Calculated properties

Task: estimate the r2SCAN with semicore states result for an In atom (bonded to 6 O at 2.05 to 2.25 Å) in amorphous InGaZnO4 quenched at 270 K/ps (no defects, quench #8) (remark: such values missed their lab check, which had only other elements; a learned potential made the glass).
Answer: ¹¹⁵In quadrupolar coupling constant C_Q 239 MHz